DFT results

[PBEsol] rhodium (space group Fm-3m, no. 225), In impurity on the (111) surface, unreconstructed stepped (332) surface, 12.3 Å wide terraces, close-packed B steps with triangular microfacets, one first-layer Rh at the step bottom replaced by In every 8.0 Å along the step (remark: converged only to about 0.04 eV): change in the work function from the clean surface's = -0.03 eV
[PBEsol] copper (space group Fm-3m, no. 225), Mg impurity on the (111) surface, stepped (332) slab, no reconstruction, step type: B (close-packed, triangular microfacet), terrace width: 11.7 Å, coverage: 1 Mg per 7.6 Å of step, adatom site: terrace hcp (remark: converged only to about 0.04 eV): change in the work function from the clean surface's = -0.82 eV